{"formula": "RbNa2CuO2", "sg": "#139", "xc": "GAM", "remark": "doubtful: it relaxed to a cell whose proportions differ from the given one's by over 8%", "hole eff. mass (directional harmonic avg.) [m_0]": 2.868, "C11 [GPa]": 60.62, "C12 [GPa]": 20.56, "C13 [GPa]": 29.72, "C33 [GPa]": 46.08}
{"formula": "La2YScO6", "sg": "#146", "xc": "r²SCAN", "hole eff. mass (directional harmonic avg.) [m_0]": 1.551, "ω_max(Γ) of the simulation cell [cm⁻¹]": 577.6, "energy relative to the composition-weighted average of LaScO3 and LaYO3 in their R-3 forms [meV/atom]": 6.525}
{"formula": "Ac2NSeI", "sg": "C2/m", "xc": "r2SCAN+D3(BJ)", "hole eff. mass (directional harmonic avg.) [m_0]": 1.665}
{"formula": "SnGe3Se4", "sg": "#6", "xc": "r2SCAN+rVV10", "hole eff. mass (directional harmonic avg.) [m_0]": 0.380}
{"formula": "SrSn2Te3", "sg": "#164", "xc": "GLLB-SC", "hole eff. mass (directional harmonic avg.) [m_0]": 0.221}
{"formula": "Sr5Sb2OTe", "sg": "#123", "xc": "DFT-LDA", "hole eff. mass (directional harmonic avg.) [m_0]": 0.193}
{"formula": "Zn2Sn2S3Se", "sg": "#8", "xc": "vdW-DF3-opt1", "hole eff. mass (directional harmonic avg.) [m_0]": 0.836}
{"formula": "Na2LaBiS4", "sg": "P2/m", "xc": "DFT-LDA", "hole eff. mass (directional harmonic avg.) [m_0]": 0.507}
{"formula": "K2CdTiO4", "sg": "#82", "xc": "DFT-LDA", "remark": "doubtful", "hole eff. mass (directional harmonic avg.) [m_0]": 4.750}
{"formula": "Cs2KOI", "sg": "#123", "xc": "TM", "hole eff. mass (directional harmonic avg.) [m_0]": 0.863}
{"formula": "K3Ta2BiO9", "sg": "#164", "xc": "mBJ", "remark": "doubtful", "hole eff. mass (directional harmonic avg.) [m_0]": 1.834}
{"formula": "LaScInN3", "sg": "#10", "xc": "GGA-PBEsol", "hole eff. mass (directional harmonic avg.) [m_0]": 0.545, "isotropic shear modulus μ (Hill approximation) [GPa]": 72.97, "VRH-averaged elastic modulus E [GPa]": 189.2, "Voigt-Reuss-Hill Poisson ratio ν_VRH": 0.296, "longitudinal sound speed in the polycrystalline material [km/s]": 6.127}
{"formula": "LuIn2GaO6", "sg": "#187", "xc": "r²SCAN", "remark": "doubtful", "hole eff. mass (directional harmonic avg.) [m_0]": 0.754}
{"formula": "CsNa2I3", "sg": "P-3m1", "xc": "rSCAN", "hole eff. mass (directional harmonic avg.) [m_0]": 1.063}
{"formula": "KMg4Sb3", "sg": "#166", "xc": "r2SCAN+D4", "hole eff. mass (directional harmonic avg.) [m_0]": 0.313}
{"formula": "MgCd4S5", "sg": "#119", "xc": "GGA-PBEsol", "hole eff. mass (directional harmonic avg.) [m_0]": 0.381, "isotropic shear modulus μ (Hill approximation) [GPa]": 17.67, "VRH-averaged elastic modulus E [GPa]": 48.30, "C11 [GPa]": 90.60, "C12 [GPa]": 38.00}